{"compound": "Cd2SeTe", "space_group": "P3m1", "system": "Mg substitutional on Cd (next to 1 Se and 3 Te), 1 out of 16", "method": "HSE06", "remark": "doubtful: it includes the strain energy of another functional's geometry", "energy of substitution [eV]": -1.03}
{"compound": "wolframite-type scandium tantalate", "system": "Ru substitutional on Sc, 1 out of 4", "method": "r2SCAN+rVV10", "energy of substitution [eV]": 8.12}
{"compound": "Sn4Pt4Ba3", "space_group": "I-42m", "system": "La substitutional on Ba, 1 out of 9", "method": "r2SCAN", "energy of substitution [eV]": -0.35}
{"compound": "Ni3IrSc2", "space_group": "R-3m", "system": "Lu substitutional on Sc, 1 out of 8", "method": "r2SCAN", "remark": "doubtful: it includes the strain energy of another functional's geometry", "energy of substitution [eV]": 0.07}
{"compound": "IrV2WO8", "space_group": "Imm2", "system": "In substitutional on vanadium (site 2 of 2), 1 out of 6", "method": "r2SCAN", "energy of substitution [eV]": 3.04}
{"compound": "MgLaSn2", "space_group": "I-42m", "system": "Au substituting for Mg, 1 in 8", "method": "PET-OMat-S (machine-learned potential)", "energy of substitution [eV]": -0.04}
{"compound": "MnLaGe", "space_group": "P4/nmm", "system": "Ga substitutional on Ge, 1 out of 8", "method": "r2SCAN+rVV10", "remark": "doubtful: it includes the strain energy of another functional's geometry", "energy of substitution [eV]": 0.60}
{"compound": "YNb2Pd9", "space_group": "P4/mmm", "system": "Ta substituting for Nb, 1 in 8", "method": "MACE-MPA-0 (machine-learned potential)", "energy of substitution [eV]": -0.23}
{"compound": "ScGe2TaO8", "space_group": "I-4", "system": "Nb substitutional on Ta, 1 out of 4", "method": "r2SCAN", "energy of substitution [eV]": 0.77}
{"compound": "Ga6PSb5", "space_group": "Pmm2", "system": "Cd substitutional on Ga (site 3 of 4), 1 out of 24", "method": "HSE06", "remark": "doubtful", "energy of substitution [eV]": 1.03}
{"compound": "In4MnMgSe8", "space_group": "R3m", "system": "S substitutional on Se (next to 3 In and 1 Mg), 1 out of 16", "method": "SevenNet-l3i5 (machine-learned potential)", "remark": "not the ground state", "energy of substitution [eV]": -0.12}
{"compound": "AlWO4", "space_group": "C2/m", "system": "P substitutional on O (site 3 of 3), 1 out of 24", "method": "r2SCAN+D3(BJ)", "remark": "doubtful: it includes the strain energy of another functional's geometry", "energy of substitution [eV]": 9.38}
{"compound": "chalcopyrite CdGeP2", "space_group": "I-42d", "system": "Ca substituting for Cd, 1 in 8", "method": "SevenNet-l3i5 (machine-learned potential)", "energy of substitution [eV]": -1.27}
{"compound": "CsCl-type rhodium aluminide", "system": "Li substitutional on Al, 1 out of 16", "method": "PBEsol", "energy of substitution [eV]": 0.61}
{"compound": "Ge5Si9C2", "space_group": "Cm", "system": "Ga substitutional on Si (site 6 of 9), 1 out of 27", "method": "optB88-vdW", "remark": "doubtful: it includes the strain energy of another functional's geometry", "energy of substitution [eV]": 0.65}
{"compound": "AlGaN2", "space_group": "R3m", "system": "O substitutional on N (next to 1 Al and 3 Ga), 1 out of 16", "method": "SevenNet-0 (machine-learned potential)", "energy of substitution [eV]": -1.97}
{"compound": "OsAcRb2O6", "space_group": "Fm-3m", "system": "Ba substitutional on Rb, 1 out of 8", "method": "PET-OMat-S (machine-learned potential)", "energy of substitution [eV]": -2.64}
{"compound": "Al6Ni2CoRu3", "space_group": "Amm2", "system": "Au substitutional on Ru (next to 8 Al, 2 Co, 1 Ni and 3 Ru), 1 out of 6", "method": "r2SCAN+SOC", "energy of substitution [eV]": 0.79}
{"compound": "Cu2UAs2", "space_group": "P-3m1", "system": "P substitutional on As, 1 out of 18", "method": "PET-OMat-S (machine-learned potential)", "energy of substitution [eV]": -0.48}
{"compound": "Bi2PtSe", "space_group": "R-3m", "system": "Te substitutional on Se, 1 out of 7", "method": "r2SCAN", "energy of substitution [eV]": 0.32}
{"compound": "Sc3ZnN2", "space_group": "P63/mmc", "system": "In substituting for Zn, 1 in 8", "method": "PET-OMat-S (machine-learned potential)", "energy of substitution [eV]": -0.66}
{"compound": "Al2La3Mg", "space_group": "P4/mmm", "system": "Zn substitutional on Al, 1 out of 8", "method": "MACE-MPA-0 (machine-learned potential)", "energy of substitution [eV]": 0.06}
{"compound": "thortveitite-type scandium pyrogermanate", "space_group": "C2/m", "system": "vanadium substitutional on Ge, 1 out of 6", "method": "PBEsol", "energy of substitution [eV]": -1.67}
{"compound": "NiPtIrHf", "space_group": "Pmmm", "system": "Au substitutional on Pt, 1 out of 8", "method": "PET-OMat-S (machine-learned potential)", "energy of substitution [eV]": 0.87}
{"compound": "GaIr3Y2Si4", "space_group": "C222", "system": "Pb substitutional on Si (site 3 of 3), 1 out of 12", "method": "r2SCAN", "energy of substitution [eV]": 1.56}
{"compound": "laitakarite (Bi4Se3)", "system": "Lu substitutional on Bi (3-fold site), 1 out of 16", "method": "rVV10", "energy of substitution [eV]": -0.59}
{"compound": "Pb4S2SeTe", "space_group": "Pmm2", "system": "Sb substituting for Te, 1 in 4", "method": "PET-OMat-S (machine-learned potential)", "energy of substitution [eV]": 1.28}
{"compound": "GaRhMg2", "space_group": "P63/mmc", "system": "Pb substitutional on Ga, 1 out of 8", "method": "HSE06", "remark": "doubtful: it includes the strain energy of another functional's geometry", "energy of substitution [eV]": 0.92}
{"compound": "CaWO4", "space_group": "C2/c", "system": "Zn substituting for W, 1 in 4", "method": "r2SCAN", "energy of substitution [eV]": 11.44}
{"compound": "PdRb2Se2", "space_group": "Immm", "system": "Ba substitutional on Rb, 1 out of 16", "method": "r2SCAN", "remark": "doubtful", "energy of substitution [eV]": -1.11}
{"compound": "Mo4V3Ta", "space_group": "Pmmm", "system": "W substitutional on vanadium (site 1 of 2), 1 out of 12", "method": "PBEsol", "energy of substitution [eV]": -0.02}
{"compound": "In2Mg6N", "space_group": "P4/mmm", "system": "Al substitutional on In, 1 out of 8", "method": "r2SCAN", "energy of substitution [eV]": 0.52}